Relaxed structures from a DFT study of Au on W's site in free-standing monolayer 2H-WSe2

They can include metastable forms and reference structures, such as a clean host or a free molecule. Learned potentials proposed many of the starting structures, and made any amorphous part.

A slab (AuSe72W35, charge +1), relaxed in rev-vdW-DF2:
108
Lattice="19.8263 0 0 -9.9132 17.1701 0 0 0 19" pbc="T T F"
Se 3.345 1.896 7.747
Se 16.482 1.895 7.747
Se 0 2.063 7.655
Se -1.683 4.843 7.717
Se 1.682 4.842 7.717
Se 6.626 1.906 7.78
Se 9.913 1.911 7.777
Se 13.2 1.906 7.78
Se 4.974 4.789 7.759
Se 8.268 4.776 7.78
Se 11.558 4.776 7.78
Se 14.851 4.789 7.759
Se 6.619 7.644 7.789
Se 9.913 7.643 7.8
Se 13.207 7.644 7.789
Se -3.315 7.657 7.768
Se 0 7.668 7.753
Se 3.314 7.657 7.768
Se -4.96 10.496 7.805
Se -1.653 10.506 7.786
Se 1.653 10.506 7.786
Se 4.959 10.496 7.805
Se 8.272 10.507 7.832
Se 11.553 10.507 7.832
Se -6.592 13.336 7.833
Se 6.591 13.336 7.833
Se -3.298 13.35 7.814
Se 0 13.358 7.792
Se 3.297 13.35 7.814
Se -4.91 16.179 7.795
Se -1.643 16.215 7.792
Se 1.642 16.215 7.791
Se 4.909 16.179 7.794
Se 9.913 13.394 7.931
Se -8.198 16.227 7.978
Se 8.197 16.226 7.977
W -1.669 2.909 9.349
W 1.67 2.908 9.349
W 4.965 2.882 9.442
W 14.861 2.882 9.442
W 0 5.746 9.408
W 3.319 5.745 9.438
W 16.507 5.745 9.438
W 3.452 0.036 9.508
W 6.623 0.001 9.475
W 9.913 0.013 9.472
W 13.202 0 9.475
W 16.373 0.035 9.508
W 8.269 2.866 9.463
W 11.558 2.866 9.463
W 6.613 5.728 9.46
W 9.913 5.726 9.469
W 13.213 5.728 9.46
W -1.652 8.591 9.454
W 1.651 8.591 9.454
W 4.957 8.581 9.472
W 8.26 8.583 9.49
W 11.566 8.583 9.49
W 14.869 8.581 9.472
W -6.597 11.428 9.512
W -3.296 11.438 9.486
W 3.296 11.438 9.486
W 6.596 11.428 9.512
W 9.913 11.434 9.542
W 0 11.45 9.473
W -4.939 14.291 9.517
W -1.64 14.311 9.482
W 1.639 14.311 9.482
W 4.938 14.291 9.516
W -8.147 14.246 9.602
W 8.146 14.245 9.602
Au 9.912 16.563 9.773
Se 0 1.841 10.941
Se 6.608 1.93 11.142
Se 13.218 1.929 11.142
Se 3.29 1.961 11.114
Se 16.536 1.96 11.114
Se -1.645 4.77 11.086
Se 1.644 4.77 11.086
Se 4.955 4.781 11.134
Se 8.26 4.772 11.147
Se 11.566 4.772 11.147
Se 14.87 4.781 11.134
Se -3.295 7.625 11.141
Se 0 7.621 11.124
Se 3.294 7.625 11.141
Se 9.913 1.92 11.154
Se 6.602 7.619 11.158
Se 9.913 7.618 11.166
Se 13.224 7.619 11.158
Se -4.932 10.462 11.175
Se -1.641 10.479 11.156
Se 1.64 10.479 11.156
Se 4.931 10.462 11.174
Se 8.249 10.464 11.198
Se 11.577 10.464 11.198
Se -6.516 13.273 11.249
Se -3.267 13.339 11.176
Se 0 13.35 11.166
Se 3.266 13.339 11.176
Se 6.515 13.273 11.248
Se 9.913 13.328 11.245
Se -4.882 16.205 11.211
Se -1.637 16.226 11.159
Se 1.636 16.226 11.159
Se 4.881 16.205 11.211
Se -7.983 16.109 11.345
Se 7.981 16.108 11.345
